Simulation summary

Crystal	Space group	Case	Theory	Result
monoclinic LuSeO₃F	P2₁/m, no. 11	-	PET-OMat-S (machine-learned potential)	volume per atom 16.1 Å^3/atom
tetragonal ordered Ta₀.₅Nb₀.₅C(001) slab	I4₁/amd, no. 141	film 11.1 angstroms in thickness	PBEsol+SOC	density of states N(E) averaged over approximately EF ± 0.2 eV 0.363 states/eV per atom